First-principles data

At the HSE06 level, Cs₃KAg₂Bi₂ [Pm] (remark: doubtful: it includes the strain energy of another functional's geometry) shows a mixing enthalpy with respect to Cmcm K₂AgBi and Cmcm Cs₂AgBi of 6.885 meV per atom.